DFT results

formula & case & theory & remark & core-level Ga 2p binding-energy shift (relative to its element's mean in the defect-free film) [eV] \\
\hline
Ga2O3 in the amorphous phase & Ga atom (neighbours O at 1.92, 1.93, 2.00 and 2.09 Å; H at 1.56 Å; nearest metal Ga at 2.92 Å; 1.56 Å from the defect) at an O vacancy with one H 3.0 Å away (charge -1; as H on metal; the missing O was bonded to 3 Ga; the metals nearest to the vacant site are Ga at 1.0 Å, Ga at 1.8 Å, Ga at 2.5 Å, Ga at 3.0 Å and Ga at 3.2 Å) & r²SCAN ΔSCF & not checked against measurements; a learned potential made the glass; metals trap two of the electrons; includes a lasting rearrangement of the glass; without the cell's charged background, about 0.2 eV higher per unit of positive charge & -0.71 \\